Computed values

brannerite UTi$_2$O$_6$ / r2SCAN (remark: doubtful) / electronic DOS in a window of about ±0.4 eV centered on the Fermi energy: 0.390 states/eV per atom / degree of spin polarisation around E$_F$: 67.79 %